DFT results

hybrid DFT (HSE06) gives Ti₂Zr₂Se₇Te (space group Pm) a DOS near EF (about ±0.4 eV) of 0.127 states/eV per atom. hybrid DFT (HSE06) gives a neutral vacant Sn site in CaSnN₂ (space group R3̄m) (28-atom supercell, referenced to the pure elements) (remark: doubtful: it includes the strain energy of another functional's geometry) a formation energy E_f of 7.84 eV. HSE06@PBE predicts that the (112̄0) LaLuO₃ surface (space group P3m1) (3.7-Å-thick slab) has a calculated energy gap of 4.38 eV. Experimentally, bulk LaLuO3 (perovskite, Pnma) has an optical gap of 5.6 eV. MACE-MPA-0 (machine-learned potential) gives LuZrCoNiAl (space group Pmm2) a ΘD (elastic) of 277.8 K. HISS predicts that Sc₂BiSbO₈ (space group Cmmm) has a calculated energy gap of 2.97 eV. MACE-MPA-0 (machine-learned potential) predicts that Ir₂InGa (space group P4/mmm) has a volume per atom of 15.6 Å³ per atom. HISS gives Ca₂NCl (space group P6₃/mmc) a calculated smallest direct gap of 4.227 eV. mBEEF predicts that Mg6PtIn2 (space group P31m) has a DOS near EF (about ±0.4 eV) of 0.353 states/eV per atom. hybrid DFT (HSE06) gives SrNiTeO₆ (space group P312) a calculated max. energy gap near EF of 3.305 eV and a calculated E_gap (HOMO-LUMO) of 3.305 eV. DFT (LDA) gives a neutral Ga-on-As antisite defect in Ga₄N₂PAs (space group Pm) (periodic cell with 32 atoms) a DOS near EF (about ±0.4 eV) of 0.114 states/eV per atom. hybrid DFT (HSE06) predicts that the (110) Fe₄Pt surface (space group I4/m) (4.6-Å-thick slab) has a work function φ of 3.58 eV. hybrid DFT (HSE06) predicts that a Sb atom occupying a Mo lattice site in BaMoO₃ (space group P6₃/mmc) (on 1 of 8 sublattice sites) has a DOS near EF (about ±0.4 eV) of 0.323 states/eV per atom.